Calculated properties

Calculations on InTi3 (I4/mmm, No. 139) (-1% uniaxial strain along [001]) with r2SCAN meta-GGA yield a lowest optical phonon at the zone centre (negative if imaginary) of 136.8 cm⁻¹. With r2SCAN meta-GGA, we obtain for Ca4TeSF4 (C2/m, No. 12) a lowest optical phonon at the zone centre (negative if imaginary) of 57.01 cm⁻¹, a mean electronic relative permittivity of 3.462 and a long-wavelength refractive index (mean over directions) of 1.861.